Simulation summary

When YbAsO4 (I41/amd) (-3% uniaxial strain along [001]) is calculated with HSE12 (remark: 4f levels left out), the computed band gap is 6.73 eV. We ran PBEsol on Cr7Si (Pm-3) and found that its computed band gap is 0.00 eV.